Calculated properties

## Al3IrSc3Ge2 (P-62m), 193Ir Mössbauer spectroscopy
r²SCAN results
quadrupole splitting ΔEQ of Ir: -0.23 mm/s
iridium electric field gradient (Vzz): -1.50 ×10²¹ V/m²
η of the EFG at Ir: 0.00

## AuBr2Cl (P21/c), 197Au Mössbauer spectroscopy
r2SCAN+rVV10 results
quadrupole splitting ΔEQ of Au: -0.77 mm/s
gold electric field gradient (Vzz): -6.64 ×10²¹ V/m²
η of the EFG at Au: 0.76